Computed values

Mg+Ti co-substituted rocksalt Al<sub>0.75</sub>Sc<sub>0.25</sub>N (cation-site fractions: 8.33% Mg, 8.33% Ti), stress-free, Al<sub>28</sub>Sc<sub>12</sub>Ti<sub>4</sub>Mg<sub>4</sub>N<sub>48</sub> SQS supercell, one configuration; r²SCAN (remark: not checked against measurements); lattice parameter a 4.214 Å
hydroxylated bixbyite Y2O3(111), with 3.1 bridging OH per nm², etch step *Y + *OH + HF(g) + H2O(g) → *Y-F + H2O(g) + H2O(g) (HF turning OH into H2O, with H2O as the proton's relay), simulation cell with a 1.94 nm² cross-section parallel to the surface; transition-state theory on ωB97M-V//r2SCAN+rVV10 (remark: not checked against measurements; a lower path may exist; the products lie above the transition state); log10 of the rate constant (s⁻¹) from the adsorbed state at 25 °C 6.6; log10 of the rate constant (s⁻¹) from the adsorbed state at 250 °C 9.2; log10 of the rate constant (s⁻¹) from the adsorbed state at 600 °C 10.6
alpha-Al2O3 in R-3c, Ga on Al's site next to interstitial H, net spin 1 μB at charge 0 and 0 μB at charge -1; DD-r2SCAN (remark: one charge is never the lowest (negative U); such values missed their lab check); emission FWHM at 0 K for electron capture in charge state 0 0.83 eV; emission bandwidth at 0 K for hole capture by a center of charge -1 0.80 eV
gaseous SeMe(NEt2), name: (diethylamido)(methyl)selenium; binary-encounter-Bethe (BEB) theory on G0W0 levels//ωB97X-D3(BJ) (remark: not checked against measurements); Maxwellian-averaged ionization rate coefficient at an electron temperature of 2 eV 9e-16 m³/s; Maxwellian-averaged ionization rate coefficient at an electron temperature of 3 eV 6e-15 m³/s; Maxwellian-averaged ionization rate coefficient at an electron temperature of 5 eV 3.4e-14 m³/s; Maxwellian-averaged ionization rate coefficient at an electron temperature of 10 eV 1.7e-13 m³/s
amorphous SiO2 with 4.1 OH per nm², etch step (*O)2SiF(OH) + HF(g) + NH3(g) → (*O)2SiF2 + H2O(g) + NH3(g) (HF replacing OH, with NH3 as the proton's relay), at a site where one Si atom starts bonded to F at 1.59, O at 1.59, O at 1.61, O at 1.63 Å, 1.45 nm² cell; HSE06-D3(BJ)//r2SCAN+rVV10 (remark: not checked against measurements; one patch of a glass that a learned potential made; one site of one small amorphous model; the reference surface relaxed to a lower form; the surface is metastable, as it has a lower form); ΔE (separated reactants → separated products) -0.16 eV
gaseous ClO, name: chlorine monoxide; binary-encounter-Bethe (BEB) theory on G0W0 levels//ωB97X-D3(BJ) (remark: this method missed its lab check); peak value of the total electron ionisation cross-section Q<sub>ion</sub> 4.65 Å²
RuO3(OH) adsorbed on Al/Ru-terminated RuAl(110); optB88-vdW//rev-vdW-DF2 (remark: the same calculation in rev-vdW-DF2 missed its lab check); E<sub>form</sub> (ref. Ru(s), H<sub>2</sub>O(g), H<sub>2</sub>(g)) -0.45 eV
GaN(10-10) (clean surface), surface N atom (bonded to 3 Ga, and to Hf of the adsorbate; 0.1 Å below the adsorbate-free surface's top heavy atom; one of 2 alike) beside intact adsorbed HfCl4, coverage = 1.01/nm2; r2SCAN ΔSCF on r2SCAN+rVV10 geometries (remark: its lab check passed, but had no case like this); BE(N 1s) relative to E<sub>vac</sub> of the surface prior to adsorption (single-line experimental calibration) 401.76 eV; N 1s core-level shift with respect to the substrate line -0.03 eV; N 1s XPS shift due to initial-state effects, measured from the substrate's own peak -0.10 eV; N 1s XPS shift due to final-state effects, measured from the substrate's own peak 0.07 eV
AlN(10-10) with NH<sub>2</sub> and H coadsorbed one per site on all first-layer Al and N atoms respectively, band of the Al-N stretch of NH2 bonded to Al (mixed with the rock of NH2 bonded to Al; motion of the slab's own bonds; 5 modes per cell) at the reacting site after the step N-H* + MoO2Cl2 → N-MoO2Cl* + HCl, cell covering 0.9 square nanometres; rev-vdW-DF2 (remark: the product may have lower forms); intensity-weighted centroid of the harmonic frequencies 726 cm^-1
gas-phase ion-pair formation e⁻ + LaH(iPr)2 → La(iPr)2⁺ + H⁻ + e⁻; B2GP-PLYP-D3(BJ)//ωB97X-D3(BJ) (remark: not checked against measurements); minimum energy thermochemically required for the reaction at 0 K 6.72 eV
glassy MgAl<sub>2</sub>O<sub>4</sub>, one H2 molecule, at one cell's bottleneck, in a ring of 4 Al and 4 O atoms, centred 1.66 Å from the nearest atom of the undisturbed glass, closest contact H to O 1.93 Å; r2SCAN+rVV10 (remark: a learned potential made the glass; bonds of the glass change; a lower path may be missing); jump length across the barrier 4.2 Å; maximum net displacement of a glass atom in the jump over the barrier 0.3 Å; barrier height of that single hop above the higher of its two minima, at coarser numerical settings 1.14 eV; single-hop migration barrier from the deeper site (coarser settings) 1.20 eV
cubic tantalum monocarbide (TaC) in Fm-3m, V_Ta–P complex, P adjacent to 3 C; r2SCAN+rVV10 on rescaled r2SCAN geometries (remark: not checked against measurements; the small cell strains the interstitial, raising its energy); binding energy of interstitial phosphorus to the vacancy excluding ZPE (positive for attraction) 6.09 eV; vacancy trap binding energy for the phosphorus interstitial (attraction positive, r2SCAN ZPVE included) 6.11 eV